amorphous InGaZnO$_{4}$, O atom (neighbours Ga at 1.82 Å (which has 3 O), Ga at 1.85 Å (4 O), Zn at 1.97 Å (4 O); 2.85 Å from the defect) at an O vacancy (charge +1; the missing O was bonded to 1 In, 1 Ga and 1 Zn; nearest metals Ga at 1.7 Å, Zn at 2.1 Å, In at 2.4 Å, Zn at 3.0 Å and Ga at 3.5 Å) | r2SCAN meta-GGA (remark: not checked against measurements; a learned potential made the glass; this form is never the stable one in HSE06) | A$_{iso}$(¹⁷O) -39.8 MHz | smallest-magnitude principal value of the ¹⁷O hyperfine tensor -29.7 MHz | ¹⁷O hyperfine tensor eigenvalue of second-largest magnitude -30.0 MHz | ¹⁷O HFC tensor principal value of greatest magnitude -59.6 MHz